| compound | system | functional | remark | ¹¹⁵In NQCC (C_Q) [MHz] |
|---|---|---|---|---|
| a-InGaZnO$_4$ (low density, 4.75 g/cc) | In atom (bonded to 5 O; to 6 O without the defect; 2.43 Å from the defect) at an O vacancy (charge +2; the missing O was bonded to 3 In and 1 Ga; nearest metals In at 2.0 Å, Ga at 2.2 Å, In at 2.4 Å, In at 2.8 Å and Zn at 3.5 Å) | LAK on r2SCAN geometries | such values missed their lab check, which had only other elements; a learned potential made the glass; the sign means little, as η is near 1 | 105 |